Calculated properties

Q: What does r2SCAN give for Tb3Pt4Si4 [Immm, no. 71]?
A: The mass density is 11.67 g cm⁻³, the energy relative to the most stable decomposition products is 65 meV/atom and the DOS at E_F is 0.35 per eV per atom.

Task: estimate the r2SCAN+rVV10 result for Sc2Rh6B [Fm-3m, no. 225].
Answer: calculated energy gap 0.00 eV

Q: What does HSE06 give for Ba4Sb2O [I4mm, no. 107]?
A: The magnetization M is 0.00 μB/atom.

Task: estimate the r2SCAN+rVV10, with faces that a learned potential relaxed and DFT didn't result for Sr4Ta3O10 [I4/mmm, no. 139].
Answer: energy of formation of a 5 nm nanocrystal based on surface slabs optimised with an ML potential instead of DFT -3.047 eV atom⁻¹

Q: What does HSE06 give for Ag2MgGeTe4 [I-42m, no. 121]?
A: The calculated E_g (direct) is 0.80 eV.

Task: estimate the r2SCAN result for a (10-11) slab of Zr5Al2C3 [R-3m, no. 166].
Answer: surface energy σ 2.01 J/m^2

Q: What does the study of adsorption in HSE06+D4 (starting from r2SCAN+rVV10's structures) give for the (100) surface of GeSiS4 [P21/c] (slab: large)?
A: The HSE06-D4 adsorption energy of CO is -0.18 eV.

Q: What does r2SCAN+U give for CuCrTeO6 [Pnn2, no. 34]?
A: The average volume per atom is 10.3 Å^3/atom.

Task: estimate the PBEsol result for a (112) slab of molybdenum nickel boride [Immm, no. 71] (treated as non-magnetic).
Answer: surface energy σ 3.30 J/m^2

Q: What does r2SCAN+rVV10 give for a (0001) slab of GaGeS3 [P-31m, no. 162]?
A: The IP is 6.30 eV.

Q: What does r2SCAN give for a (12-1) slab of AcSc11Al12N24 [Pm, no. 6]?
A: The surface energy σ is 1.61 J/m^2.

Q: What does r2SCAN give for a (310) slab of ordered Mg0.2Zn0.8O [Cmc21, no. 36]?
A: The surface energy σ is 1.24 J/m^2.

Q: What does r2SCAN+rVV10 give for the (001) surface of Ca2(O2)F2 [C2/m]?
A: The χ (semilocal DFT) is 1.39 eV and the VBM depth below vacuum (semi-local functional) is 5.58 eV.

Q: What does r2SCAN give for a (01-18) slab of SrHf3N4 [R-3m, no. 166]?
A: The work function φ is 2.15 eV.

Task: estimate the r2SCAN+rVV10 result for a (10-1) slab of Bi4As3Se [Pm, no. 6].
Answer: surface energy σ 0.42 J/m^2

Task: estimate the r2SCAN result for Ti2WPd [P4/mmm, no. 123].
Answer: E_form -0.35 eV atom⁻¹